Computed values

Calculations on columbite-type magnesium metavanadate with r2SCAN meta-GGA yield a vibrational free energy F<sub>vib</sub> at T = 50 K of 78 meV/atom, a vibrational free energy F<sub>vib</sub> at T = 100 K of 77 meV/atom, a vibrational free energy F<sub>vib</sub> at T = 200 K of 71 meV/atom, a vibrational free energy F<sub>vib</sub> at T = 298 K of 59 meV/atom, a vibrational free energy F<sub>vib</sub> at T = 600 K of -13 meV/atom and a vibrational free energy F<sub>vib</sub> at T = 1000 K of -163 meV/atom. Calculations on tetragonal Ca<sub>2</sub>NSbSr (space group #123) with r2SCAN meta-GGA yield a vibrational free energy F<sub>vib</sub> at T = 50 K of 33 meV/atom, a vibrational free energy F<sub>vib</sub> at T = 100 K of 29 meV/atom, a vibrational free energy F<sub>vib</sub> at T = 200 K of 10 meV/atom, a vibrational free energy F<sub>vib</sub> at T = 298 K of -20 meV/atom, a vibrational free energy F<sub>vib</sub> at T = 600 K of -153 meV/atom and a vibrational free energy F<sub>vib</sub> at T = 1000 K of -390 meV/atom. With r2SCAN meta-GGA, we obtain for monoclinic Ba<sub>5</sub>Bi<sub>2</sub>O<sub>10</sub> (space group #9) a vibrational free energy F<sub>vib</sub> at T = 50 K of 44 meV/atom, a vibrational free energy F<sub>vib</sub> at T = 100 K of 40 meV/atom, a vibrational free energy F<sub>vib</sub> at T = 200 K of 23 meV/atom, a vibrational free energy F<sub>vib</sub> at T = 298 K of -4 meV/atom, a vibrational free energy F<sub>vib</sub> at T = 600 K of -125 meV/atom and a vibrational free energy F<sub>vib</sub> at T = 1000 K of -344 meV/atom. Calculations on tetragonal Ca<sub>3</sub>SnTe<sub>4</sub> (space group #123) with r²SCAN+rVV10 yield a vibrational free energy F<sub>vib</sub> at T = 50 K of 20 meV/atom, a vibrational free energy F<sub>vib</sub> at T = 100 K of 13 meV/atom, a vibrational free energy F<sub>vib</sub> at T = 200 K of -14 meV/atom, a vibrational free energy F<sub>vib</sub> at T = 298 K of -53 meV/atom, a vibrational free energy F<sub>vib</sub> at T = 600 K of -218 meV/atom and a vibrational free energy F<sub>vib</sub> at T = 1000 K of -496 meV/atom. Calculations on TbInO3 (space group P63cm) with r2SCAN meta-GGA yield a vibrational free energy F<sub>vib</sub> at T = 50 K of 58 meV/atom, a vibrational free energy F<sub>vib</sub> at T = 100 K of 56 meV/atom, a vibrational free energy F<sub>vib</sub> at T = 200 K of 46 meV/atom, a vibrational free energy F<sub>vib</sub> at T = 298 K of 27 meV/atom, a vibrational free energy F<sub>vib</sub> at T = 600 K of -68 meV/atom and a vibrational free energy F<sub>vib</sub> at T = 1000 K of -250 meV/atom. Calculations on monoclinic Ba<sub>2</sub>O<sub>7</sub>Si<sub>2</sub>Zn (space group #15) with r2SCAN meta-GGA yield a vibrational free energy F<sub>vib</sub> at T = 50 K of 75 meV/atom, a vibrational free energy F<sub>vib</sub> at T = 100 K of 72 meV/atom, a vibrational free energy F<sub>vib</sub> at T = 200 K of 62 meV/atom, a vibrational free energy F<sub>vib</sub> at T = 298 K of 43 meV/atom, a vibrational free energy F<sub>vib</sub> at T = 600 K of -46 meV/atom and a vibrational free energy F<sub>vib</sub> at T = 1000 K of -219 meV/atom. With r2SCAN meta-GGA, we obtain for rhombohedral CaO<sub>12</sub>S<sub>3</sub>Zr (space group #161) a vibrational free energy F<sub>vib</sub> at T = 50 K of 93 meV/atom, a vibrational free energy F<sub>vib</sub> at T = 100 K of 91 meV/atom, a vibrational free energy F<sub>vib</sub> at T = 200 K of 80 meV/atom, a vibrational free energy F<sub>vib</sub> at T = 298 K of 63 meV/atom, a vibrational free energy F<sub>vib</sub> at T = 600 K of -19 meV/atom and a vibrational free energy F<sub>vib</sub> at T = 1000 K of -179 meV/atom. Calculations on M-LiO<sub>8</sub>Ta<sub>3</sub> with r2SCAN meta-GGA yield a vibrational free energy F<sub>vib</sub> at T = 50 K of 70 meV/atom, a vibrational free energy F<sub>vib</sub> at T = 100 K of 68 meV/atom, a vibrational free energy F<sub>vib</sub> at T = 200 K of 60 meV/atom, a vibrational free energy F<sub>vib</sub> at T = 298 K of 44 meV/atom, a vibrational free energy F<sub>vib</sub> at T = 600 K of -40 meV/atom and a vibrational free energy F<sub>vib</sub> at T = 1000 K of -207 meV/atom. Calculations on orthorhombic Bi<sub>3</sub>GaS<sub>6</sub> (space group #36) with r²SCAN+rVV10 yield a vibrational free energy F<sub>vib</sub> at T = 50 K of 30 meV/atom, a vibrational free energy F<sub>vib</sub> at T = 100 K of 24 meV/atom, a vibrational free energy F<sub>vib</sub> at T = 200 K of 2 meV/atom, a vibrational free energy F<sub>vib</sub> at T = 298 K of -31 meV/atom, a vibrational free energy F<sub>vib</sub> at T = 600 K of -175 meV/atom and a vibrational free energy F<sub>vib</sub> at T = 1000 K of -425 meV/atom. Calculations on monoclinic Na<sub>5</sub>O<sub>6</sub>U (space group #12) with r2SCAN meta-GGA yield a vibrational free energy F<sub>vib</sub> at T = 50 K of 50 meV/atom, a vibrational free energy F<sub>vib</sub> at T = 100 K of 48 meV/atom, a vibrational free energy F<sub>vib</sub> at T = 200 K of 37 meV/atom, a vibrational free energy F<sub>vib</sub> at T = 298 K of 17 meV/atom, a vibrational free energy F<sub>vib</sub> at T = 600 K of -85 meV/atom and a vibrational free energy F<sub>vib</sub> at T = 1000 K of -277 meV/atom. Calculations on rhombohedral B<sub>2</sub>MgMn<sub>2</sub>O<sub>6</sub> (space group #148) with r²SCAN+U yield a vibrational free energy F<sub>vib</sub> at T = 50 K of 92 meV/atom, a vibrational free energy F<sub>vib</sub> at T = 100 K of 91 meV/atom, a vibrational free energy F<sub>vib</sub> at T = 200 K of 84 meV/atom, a vibrational free energy F<sub>vib</sub> at T = 298 K of 71 meV/atom, a vibrational free energy F<sub>vib</sub> at T = 600 K of -1 meV/atom and a vibrational free energy F<sub>vib</sub> at T = 1000 K of -148 meV/atom. Calculations on ReO2F3 (space group P21/c) with r²SCAN+rVV10 yield a vibrational free energy F<sub>vib</sub> at T = 50 K of 69 meV/atom, a vibrational free energy F<sub>vib</sub> at T = 100 K of 67 meV/atom, a vibrational free energy F<sub>vib</sub> at T = 200 K of 54 meV/atom, a vibrational free energy F<sub>vib</sub> at T = 298 K of 34 meV/atom, a vibrational free energy F<sub>vib</sub> at T = 600 K of -63 meV/atom and a vibrational free energy F<sub>vib</sub> at T = 1000 K of -245 meV/atom. Calculations on monoclinic BaMnSe<sub>4</sub>Si (space group #11) with r²SCAN+rVV10 yield a vibrational free energy F<sub>vib</sub> at T = 50 K of 28 meV/atom, a vibrational free energy F<sub>vib</sub> at T = 100 K of 22 meV/atom, a vibrational free energy F<sub>vib</sub> at T = 200 K of -3 meV/atom, a vibrational free energy F<sub>vib</sub> at T = 298 K of -38 meV/atom, a vibrational free energy F<sub>vib</sub> at T = 600 K of -190 meV/atom and a vibrational free energy F<sub>vib</sub> at T = 1000 K of -449 meV/atom. With r²SCAN+rVV10, we obtain for rhombohedral Bi<sub>2</sub>GeTe<sub>4</sub> (space group #166) a vibrational free energy F<sub>vib</sub> at T = 50 K of 14 meV/atom, a vibrational free energy F<sub>vib</sub> at T = 100 K of 5 meV/atom, a vibrational free energy F<sub>vib</sub> at T = 200 K of -29 meV/atom, a vibrational free energy F<sub>vib</sub> at T = 298 K of -75 meV/atom, a vibrational free energy F<sub>vib</sub> at T = 600 K of -260 meV/atom and a vibrational free energy F<sub>vib</sub> at T = 1000 K of -566 meV/atom. With r2SCAN meta-GGA, we obtain for rhombohedral B<sub>6</sub>Ba<sub>7</sub>O<sub>18</sub>Rh (space group #148) a vibrational free energy F<sub>vib</sub> at T = 50 K of 82 meV/atom, a vibrational free energy F<sub>vib</sub> at T = 100 K of 80 meV/atom, a vibrational free energy F<sub>vib</sub> at T = 200 K of 68 meV/atom, a vibrational free energy F<sub>vib</sub> at T = 298 K of 49 meV/atom, a vibrational free energy F<sub>vib</sub> at T = 600 K of -41 meV/atom and a vibrational free energy F<sub>vib</sub> at T = 1000 K of -214 meV/atom. Calculations on type-II clathrate Si (space group Fd-3m) with r2SCAN meta-GGA yield a vibrational free energy F<sub>vib</sub> at T = 50 K of 61 meV/atom, a vibrational free energy F<sub>vib</sub> at T = 100 K of 60 meV/atom, a vibrational free energy F<sub>vib</sub> at T = 200 K of 51 meV/atom, a vibrational free energy F<sub>vib</sub> at T = 298 K of 36 meV/atom, a vibrational free energy F<sub>vib</sub> at T = 600 K of -51 meV/atom and a vibrational free energy F<sub>vib</sub> at T = 1000 K of -221 meV/atom. Calculations on orthorhombic barium trisulfide (space group #41) with r²SCAN+rVV10 yield a vibrational free energy F<sub>vib</sub> at T = 50 K of 33 meV/atom, a vibrational free energy F<sub>vib</sub> at T = 100 K of 28 meV/atom, a vibrational free energy F<sub>vib</sub> at T = 200 K of 6 meV/atom, a vibrational free energy F<sub>vib</sub> at T = 298 K of -27 meV/atom, a vibrational free energy F<sub>vib</sub> at T = 600 K of -168 meV/atom and a vibrational free energy F<sub>vib</sub> at T = 1000 K of -415 meV/atom. Calculations on monoclinic MgTe<sub>3</sub>Zn<sub>2</sub> (space group #9) with r²SCAN+rVV10 yield a vibrational free energy F<sub>vib</sub> at T = 50 K of 25 meV/atom, a vibrational free energy F<sub>vib</sub> at T = 100 K of 19 meV/atom, a vibrational free energy F<sub>vib</sub> at T = 200 K of -6 meV/atom, a vibrational free energy F<sub>vib</sub> at T = 298 K of -42 meV/atom, a vibrational free energy F<sub>vib</sub> at T = 600 K of -197 meV/atom and a vibrational free energy F<sub>vib</sub> at T = 1000 K of -461 meV/atom. Calculations on orthorhombic cesium europium bromide (space group #62) with r²SCAN+rVV10 yield a vibrational free energy F<sub>vib</sub> at T = 50 K of 11 meV/atom, a vibrational free energy F<sub>vib</sub> at T = 100 K of -1 meV/atom, a vibrational free energy F<sub>vib</sub> at T = 200 K of -40 meV/atom, a vibrational free energy F<sub>vib</sub> at T = 298 K of -91 meV/atom, a vibrational free energy F<sub>vib</sub> at T = 600 K of -292 meV/atom and a vibrational free energy F<sub>vib</sub> at T = 1000 K of -619 meV/atom. With r2SCAN meta-GGA, we obtain for orthorhombic calcium pyroantimonate (space group #74) a vibrational free energy F<sub>vib</sub> at T = 50 K of 68 meV/atom, a vibrational free energy F<sub>vib</sub> at T = 100 K of 67 meV/atom, a vibrational free energy F<sub>vib</sub> at T = 200 K of 58 meV/atom, a vibrational free energy F<sub>vib</sub> at T = 298 K of 42 meV/atom, a vibrational free energy F<sub>vib</sub> at T = 600 K of -43 meV/atom and a vibrational free energy F<sub>vib</sub> at T = 1000 K of -210 meV/atom. Calculations on MnNiSi (space group Pnma) with r2SCAN meta-GGA yield a vibrational free energy F<sub>vib</sub> at T = 50 K of 47 meV/atom, a vibrational free energy F<sub>vib</sub> at T = 100 K of 46 meV/atom, a vibrational free energy F<sub>vib</sub> at T = 200 K of 35 meV/atom, a vibrational free energy F<sub>vib</sub> at T = 298 K of 15 meV/atom, a vibrational free energy F<sub>vib</sub> at T = 600 K of -87 meV/atom and a vibrational free energy F<sub>vib</sub> at T = 1000 K of -280 meV/atom. Calculations on Rb2AgVSe4 (space group Fddd) with r²SCAN+rVV10 yield a vibrational free energy F<sub>vib</sub> at T = 50 K of 23 meV/atom, a vibrational free energy F<sub>vib</sub> at T = 100 K of 15 meV/atom, a vibrational free energy F<sub>vib</sub> at T = 200 K of -14 meV/atom, a vibrational free energy F<sub>vib</sub> at T = 298 K of -54 meV/atom, a vibrational free energy F<sub>vib</sub> at T = 600 K of -219 meV/atom and a vibrational free energy F<sub>vib</sub> at T = 1000 K of -499 meV/atom. Calculations on rhombohedral BaO<sub>8</sub>S<sub>2</sub>V (space group #148) with r²SCAN+U yield a vibrational free energy F<sub>vib</sub> at T = 50 K of 90 meV/atom, a vibrational free energy F<sub>vib</sub> at T = 100 K of 88 meV/atom, a vibrational free energy F<sub>vib</sub> at T = 200 K of 78 meV/atom, a vibrational free energy F<sub>vib</sub> at T = 298 K of 62 meV/atom, a vibrational free energy F<sub>vib</sub> at T = 600 K of -19 meV/atom and a vibrational free energy F<sub>vib</sub> at T = 1000 K of -177 meV/atom. With r2SCAN meta-GGA, we obtain for monoclinic CuInO<sub>8</sub>W<sub>2</sub> (space group #15) a vibrational free energy F<sub>vib</sub> at T = 50 K of 68 meV/atom, a vibrational free energy F<sub>vib</sub> at T = 100 K of 66 meV/atom, a vibrational free energy F<sub>vib</sub> at T = 200 K of 56 meV/atom, a vibrational free energy F<sub>vib</sub> at T = 298 K of 38 meV/atom, a vibrational free energy F<sub>vib</sub> at T = 600 K of -51 meV/atom and a vibrational free energy F<sub>vib</sub> at T = 1000 K of -224 meV/atom. With r2SCAN meta-GGA, we obtain for double perovskite BiO<sub>6</sub>Sr<sub>2</sub>Y a vibrational free energy F<sub>vib</sub> at T = 50 K of 52 meV/atom, a vibrational free energy F<sub>vib</sub> at T = 100 K of 50 meV/atom, a vibrational free energy F<sub>vib</sub> at T = 200 K of 38 meV/atom, a vibrational free energy F<sub>vib</sub> at T = 298 K of 17 meV/atom, a vibrational free energy F<sub>vib</sub> at T = 600 K of -86 meV/atom and a vibrational free energy F<sub>vib</sub> at T = 1000 K of -280 meV/atom. With r2SCAN meta-GGA, we obtain for gamma-CuTi (space group #129) a vibrational free energy F<sub>vib</sub> at T = 50 K of 36 meV/atom, a vibrational free energy F<sub>vib</sub> at T = 100 K of 33 meV/atom, a vibrational free energy F<sub>vib</sub> at T = 200 K of 18 meV/atom, a vibrational free energy F<sub>vib</sub> at T = 298 K of -8 meV/atom, a vibrational free energy F<sub>vib</sub> at T = 600 K of -129 meV/atom and a vibrational free energy F<sub>vib</sub> at T = 1000 K of -349 meV/atom. Calculations on trigonal O<sub>6</sub>SrTeTi (space group #163) with r2SCAN meta-GGA yield a vibrational free energy F<sub>vib</sub> at T = 50 K of 70 meV/atom, a vibrational free energy F<sub>vib</sub> at T = 100 K of 69 meV/atom, a vibrational free energy F<sub>vib</sub> at T = 200 K of 60 meV/atom, a vibrational free energy F<sub>vib</sub> at T = 298 K of 43 meV/atom, a vibrational free energy F<sub>vib</sub> at T = 600 K of -41 meV/atom and a vibrational free energy F<sub>vib</sub> at T = 1000 K of -208 meV/atom. With r²SCAN+rVV10, we obtain for monoclinic tellurium trioxide (space group #12) a vibrational free energy F<sub>vib</sub> at T = 50 K of 79 meV/atom, a vibrational free energy F<sub>vib</sub> at T = 100 K of 77 meV/atom, a vibrational free energy F<sub>vib</sub> at T = 200 K of 69 meV/atom, a vibrational free energy F<sub>vib</sub> at T = 298 K of 55 meV/atom, a vibrational free energy F<sub>vib</sub> at T = 600 K of -21 meV/atom and a vibrational free energy F<sub>vib</sub> at T = 1000 K of -177 meV/atom. Calculations on monoclinic BeMgS<sub>2</sub> (space group #8) with r2SCAN meta-GGA yield a vibrational free energy F<sub>vib</sub> at T = 50 K of 58 meV/atom, a vibrational free energy F<sub>vib</sub> at T = 100 K of 57 meV/atom, a vibrational free energy F<sub>vib</sub> at T = 200 K of 48 meV/atom, a vibrational free energy F<sub>vib</sub> at T = 298 K of 31 meV/atom, a vibrational free energy F<sub>vib</sub> at T = 600 K of -59 meV/atom and a vibrational free energy F<sub>vib</sub> at T = 1000 K of -236 meV/atom. Calculations on CaMgGe2O6 (space group C2/c) with r2SCAN meta-GGA yield a vibrational free energy F<sub>vib</sub> at T = 50 K of 74 meV/atom, a vibrational free energy F<sub>vib</sub> at T = 100 K of 72 meV/atom, a vibrational free energy F<sub>vib</sub> at T = 200 K of 65 meV/atom, a vibrational free energy F<sub>vib</sub> at T = 298 K of 50 meV/atom, a vibrational free energy F<sub>vib</sub> at T = 600 K of -29 meV/atom and a vibrational free energy F<sub>vib</sub> at T = 1000 K of -189 meV/atom. Calculations on orthorhombic CaMnOSe (space group #36) with r2SCAN meta-GGA yield a vibrational free energy F<sub>vib</sub> at T = 50 K of 41 meV/atom, a vibrational free energy F<sub>vib</sub> at T = 100 K of 38 meV/atom, a vibrational free energy F<sub>vib</sub> at T = 200 K of 21 meV/atom, a vibrational free energy F<sub>vib</sub> at T = 298 K of -4 meV/atom, a vibrational free energy F<sub>vib</sub> at T = 600 K of -125 meV/atom and a vibrational free energy F<sub>vib</sub> at T = 1000 K of -343 meV/atom. With r2SCAN meta-GGA, we obtain for Sr3CrN3 (space group P63/m) a vibrational free energy F<sub>vib</sub> at T = 50 K of 53 meV/atom, a vibrational free energy F<sub>vib</sub> at T = 100 K of 50 meV/atom, a vibrational free energy F<sub>vib</sub> at T = 200 K of 36 meV/atom, a vibrational free energy F<sub>vib</sub> at T = 298 K of 13 meV/atom, a vibrational free energy F<sub>vib</sub> at T = 600 K of -98 meV/atom and a vibrational free energy F<sub>vib</sub> at T = 1000 K of -300 meV/atom.